crystal & case & method & result \\
\hline
rhombohedral BaTiO3 & Sn atom occupying a Ti lattice site & r2SCAN & Bader charge on Sn for defect charge state q = 0 2.56 e \\
SnF4(001) & top Sn atom (originally bonded to 6 F) carrying 2 dmae (the surface has 2 F fewer; dmae = 2-dimethylaminoethoxide), 1.65 nm² cell & r²SCAN+rVV10 & Bader atomic charge of Sn 2.73 e; total ligand charge by Bader partitioning -0.79 e; displacement of the Sn atom away from the surface 0.37 Å; shortest Sn–surface bond length 2.14 Å; N_b(Sn–surface), remaining 4 \\